Calculated properties

Calculations on kiddcreekite (Cu6SnWS8) with DFT (r2SCAN) yield an average electron effective mass of 0.25 mₑ.
Calculations on La5Zn5Ga2 in C2/m with DFT (r2SCAN) yield a maximum ρλ over the transport axes of 33.8 ×10⁻¹⁶ Ω m².